## Si(111) with a single hydrogen atom chemisorbed on each first-layer silicon atom, etch step (*Si)SiH2(OH) + HCl(g) → *SiH + SiH2Cl(OH)(g) (HCl breaking the last Si-Si back bond), periodic slab with a lateral area of 1.15 nm²
r2SCAN+rVV10 results
difference in outward supercell dipole between the transition state and the starting surface (TS minus surface): -0.16 e Å
net charge on the reacting Cl atom at the transition state from Hirshfeld population analysis: -0.20 e
net charge on the reacting H atom at the transition state from Hirshfeld population analysis: -0.02 e
Δμ per cell along the outward normal (final minus initial surface, any gaseous product removed): 0.12 e Å

## single-silanol-terminated (101) surface of α-cristobalite SiO2 with a hydroxyl density of 4.9 nm⁻², etch step (*O)3SiF + CF4(g) → (*O)2SiF2 + *OCF3 (CF4 breaking the Si-O back bond), periodic slab with a lateral area of 1.63 nm²
r2SCAN+rVV10 results
change in outward dipole moment per cell from the initial surface to the adsorbed products: -0.10 e Å

## Si0.5Ge0.5(100), with OH on each dimer's Si and H on its Ge, on alternate sides of the row, etch step (*Ge)(*GeH)(*Si)Si(OH) + HF(g) → (*GeH)(*Si)SiF(OH) + *GeH (HF breaking the Si-Ge back bond), at the Si that starts bonded to O at 1.66, Si at 2.36, Ge at 2.39 and Ge at 2.47 Å, whose 2.39 Å bond breaks, 1.22 nm² cell
r2SCAN+rVV10 results
remark: one random arrangement of the alloy
difference in outward supercell dipole between the transition state and the starting surface (TS minus surface): -0.08 e Å
net charge on the reacting Ge atom at the transition state from Hirshfeld population analysis: 0.02 e
net charge on the reacting Si atom at the transition state from Hirshfeld population analysis: 0.24 e
net charge on the reacting F atom at the transition state from Hirshfeld population analysis: -0.20 e
net charge on the reacting H atom at the transition state from Hirshfeld population analysis: 0.01 e
change in outward dipole moment per cell from the initial surface to the adsorbed products: -0.13 e Å

## β-Si3N4(10-10) with 4.5 NH2 and 4.5 NH per nm², etch step (*N)3Si(NH2) + H2O(g) → (*N)3Si(OH) + NH3(g) (H2O replacing NH2), 1.32 nm² cell
r2SCAN+rVV10 results
Δμ per cell along the outward normal (final minus initial surface, any gaseous product removed): -0.04 e Å

## Ge(100)-(2×1):H with one H per dimer atom, etch step (*Ge)2GeF2 + HCl(g) → (*Ge)GeClF2 + *GeH (HCl breaking the Ge-Ge back bond; once the site has reacted with 1 HF), periodic slab with a lateral area of 1.28 nm²
r2SCAN+rVV10 results
difference in outward supercell dipole between the transition state and the starting surface (TS minus surface): -0.08 e Å
net charge on the reacting Cl atom at the transition state from Hirshfeld population analysis: -0.04 e
net charge on the reacting H atom at the transition state from Hirshfeld population analysis: 0.01 e
change in outward dipole moment per cell from the initial surface to the adsorbed products: -0.06 e Å